{"formula": "yellow-phase rubidium tin triiodide", "xc": "r2SCAN+rVV10", "magnetization M [μ_B/atom]": 0.00}
{"formula": "Mn₃FeC₂", "sg": "No. 6", "xc": "r2SCAN", "magnetization M [μ_B/atom]": 1.64}
{"formula": "SbOF", "sg": "Pca21", "xc": "HSE06+D3", "magnetization M [μ_B/atom]": 0.00}
{"formula": "Th₃CO₄", "sg": "No. 166", "xc": "r2SCAN", "magnetization M [μ_B/atom]": 0.00}
{"formula": "Sr₃CaMg₂As₄", "sg": "No. 8", "xc": "r2SCAN+rVV10", "magnetization M [μ_B/atom]": 0.00}
{"formula": "MgPtSi", "sg": "No. 44", "xc": "r2SCAN", "magnetization M [μ_B/atom]": 0.00}
{"formula": "Gd₂NiAu", "sg": "No. 38", "xc": "r2SCAN", "magnetization M [μ_B/atom]": 3.72}
{"formula": "LiAgI₂", "sg": "No. 129", "xc": "r2SCAN", "magnetization M [μ_B/atom]": 0.00}
{"formula": "Mg₇Bi₅", "sg": "No. 160", "xc": "r2SCAN+rVV10", "magnetization M [μ_B/atom]": 0.00}
{"formula": "Na₃BiZn₂O₆", "sg": "No. 12", "xc": "r2SCAN", "magnetization M [μ_B/atom]": 0.00}
{"formula": "Ba3Dy4O9", "sg": "R32", "xc": "PBE", "remark": "4f moments left out", "magnetization M [μ_B/atom]": 0.00}
{"formula": "FeS (iron monosulfide)", "sg": "No. 119", "xc": "r2SCAN", "magnetization M [μ_B/atom]": 0.00}
{"formula": "HfNiSn", "sg": "P-62c", "xc": "PBE", "magnetization M [μ_B/atom]": 0.00}
{"formula": "Y₂PtTe₃", "sg": "No. 156", "xc": "PBE", "magnetization M [μ_B/atom]": 0.00}
{"formula": "RbVN₂", "sg": "No. 64", "xc": "r2SCAN", "magnetization M [μ_B/atom]": 0.00}
{"formula": "YRu₃Ga₂", "sg": "No. 191", "xc": "r2SCAN", "magnetization M [μ_B/atom]": 0.41}
{"formula": "CuB₂C₈N₈ (copper(II) tetracyanidoborate)", "sg": "No. 12", "xc": "r2SCAN+rVV10", "remark": "the magnetic order is undecided", "magnetization M [μ_B/atom]": 0.05}
{"formula": "NaMg₃InTe₅", "sg": "No. 4", "xc": "r2SCAN+rVV10", "magnetization M [μ_B/atom]": 0.00}
{"formula": "Cr₄As₂O₉", "sg": "No. 150", "xc": "r2SCAN+rVV10", "magnetization M [μ_B/atom]": 0.00}
{"formula": "Cs3NiO2(O2)2", "sg": "C2/m", "xc": "r2SCAN+U", "remark": "the magnetic order is undecided", "magnetization M [μ_B/atom]": 0.30}
{"formula": "Ag₄Cl₅F₃", "sg": "No. 6", "xc": "PBEsol", "remark": "the magnetic order is undecided", "magnetization M [μ_B/atom]": 0.00}
{"formula": "CaNi₂", "sg": "No. 194", "xc": "PBE", "magnetization M [μ_B/atom]": 0.00}
{"formula": "RbAuBrCl₂", "sg": "No. 139", "xc": "HSEsol", "magnetization M [μ_B/atom]": 0.00}
{"formula": "Sr₂S", "sg": "No. 164", "xc": "PBE", "magnetization M [μ_B/atom]": 0.00}